Calculated properties

formula, system, functional, remark, shortest distance from the molecule's H to an inhibitor's F [Å], height of the precursor's Hf above the undisturbed layer's top heavy atom [Å], net Bader charge of the adsorbed molecule [e]
bare ruthenium(0001), "tetrakis(dimethylamido)hafnium adsorbed on a full inhibitor layer of CF3COOH (bound by CF3COOH → C2O2F3* + ½ H2; 6.3 per nm²), less one molecule per cell,, 1.57 nm² cell", r2SCAN+rVV10, "the adsorbed precursor is ionized, so this holds only at about one per cell", 2.47, 3.6, 0.41
bare copper(111), "tetrakis(dimethylamido)hafnium adsorbed on a full inhibitor layer of CF3COOH (bound by CF3COOH → C2O2F3* + ½ H2; 6.1 per nm²), 1.48 nm² cell", r2SCAN+rVV10, "the adsorbed precursor is ionized, so this holds only at about one per cell", 2.31, 3.5, 0.50